DFT results

| compound | symmetry | case | functional | mean radial shift ⟨Δr⟩ of the defect's first neighbours (negative if inward) [angstrom] | maximum atomic displacement in the host lattice [angstrom] |
|---|---|---|---|---|---|
| Mg3Y3Pt2Cu | P31m | neutral Mg-on-Y antisite, 27-atom cell | DFT-r2SCAN | -0.044 | 0.142 |
| BaMgBiH | P3m1 | neutral Bi vacancy, 32-atom cell | DFT-r2SCAN | -0.362 | 0.370 |
| GdSnO | P4/nmm | neutral vacant Gd site (Va<sub>Gd</sub>), supercell of 24 atoms | DFT-PBEsol | 0.213 | 0.217 |
| Y<sub>2</sub>Pt<sub>4</sub>InGa<sub>3</sub> | P-4m2 | neutral vacant Ga site (Va<sub>Ga</sub>) (5-fold site), supercell of 30 atoms | DFT-r2SCAN | -0.438 | 1.611 |